First-principles data

Q: What does rev-vdW-DF2 give for a neutral Se vacancy (site 3 of 3) in Ta2PdSe6 (C2/m) (27-atom cell)?
A: The density of states within about 0.4 eV of the Fermi level is 0.327 states/eV per atom.